Computed values

Crystal	Symmetry	Functional	Remark	E$_{form}$ [eV per atom]
TiGeO4	I-4m2	MS2	doubtful: it includes the strain energy of another functional's geometry	-2.38
CaNiPt2Al2	Cmmm	DFT-HSE06	-	-1.00
Ag$_2$SiSe$_2$Te	Cmc2$_1$	PET-OMat-S (machine-learned potential)	-	-0.20
TiVMo$_2$N$_2$ (titanium vanadium molybdenum nitride)	Imm2	DFT (LDA)	-	-1.01
WTiNb2C4	Pmm2, #25	SevenNet-0 (machine-learned potential)	-	-0.26
Ti$_2$CN	Pmma	DFT-r2SCAN	-	-1.32
CaBe$_2$P$_2$ (calcium beryllium phosphide)	P$\bar{3}$m1	DFT-PBEsol	-	-0.77
Cs-Rb-Ca-Bi compound CsRbCa$_2$Bi$_2$	P4mm	DFT-PBEsol	-	-0.74
Hf-Ni-Al compound HfNi$_6$Al	P4/mmm	DFT-PBEsol	-	-0.50
PbSi$_4$C$_5$	Imm2	PET-OMat-S (machine-learned potential)	-	0.16
Zn-Ga-Al compound Zn$_2$GaAl$_2$	I4/mmm	r2SCAN+SOC	-	0.17
VW$_2$N$_3$ (vanadium tungsten nitride)	Cm	DFT-PBEsol	-	-0.72
Pd-Au-Sn compound PdAuSn	F$\bar{4}$3m	SevenNet-0 (machine-learned potential)	-	-0.17
LiLa$_2$C$_3$O$_9$F	P$\bar{6}$m2	DFT (LDA)	-	-2.68
B5N3As2	Amm2	PET-OMAD-S (machine-learned potential)	-	-0.35
Al-Co-Ir-Ni compound AlCoIrNi	Pmmm	SevenNet-0 (machine-learned potential)	doubtful: it relaxed to a cell whose proportions differ from the given one's by over 8%	-0.34
Al$_5$P$_3$AsSb	R3m	PET-MAD-S 1.6 (machine-learned potential)	-	-0.57
Ti-Pd-Ag compound TiPdAg$_2$	Pmmn	DFT (LDA)	doubtful: it includes the strain energy of another functional's geometry	-0.22
Rh$_3$Cd$_2$Sb (rhodium cadmium antimonide)	P$\bar{3}$m1	r2SCAN-L	doubtful: it includes the strain energy of another functional's geometry	-0.25
Co-Hf-V compound Co$_4$HfV$_3$	Im$\bar{3}$m	PET-OMat-S (machine-learned potential)	-	-0.11
Sr-Pt-Al compound Sr$_2$PtAl	R3m	DFT-PBEsol	-	-0.62
Fe-Co compound FeCo$_4$	I4/m	SevenNet-0 (machine-learned potential)	-	-0.05
K$_2$TiRuO$_6$ (potassium titanium ruthenium oxide)	Amm2	DFT-r2SCAN	-	-1.96
InAsSSe3	P1, #1	DFT-HSE06	-	-0.27
SrGa$_2$S$_2$Se$_2$	Cccm	rev-vdW-DF2	doubtful: it includes the strain energy of another functional's geometry	-1.14
HfWTi$_2$C$_4$ (hafnium tungsten titanium carbide)	R3m	AM05	doubtful: it includes the strain energy of another functional's geometry	-0.68
Ga$_2$AlNP$_2$	I$\bar{4}$m2	PET-OMAD-S (machine-learned potential)	-	-0.35
Sc-Zn-Ni-In compound ScZnNiIn	F$\bar{4}$3m	BLYP	-	-0.29
Ba$_2$La$_4$SO$_7$	R3m	r2SCAN+D4	doubtful: it includes the strain energy of another functional's geometry	-3.31
Mg-Zr compound Mg$_3$Zr$_2$	R$\bar{3}$m	SevenNet-l3i5 (machine-learned potential)	-	0.03
AuAgZnIn	F-43m	PET-OMAD-S (machine-learned potential)	-	-0.08
ZrSHCl	R3m	PET-OMat-S+D3(BJ) (machine-learned potential)	-	-1.52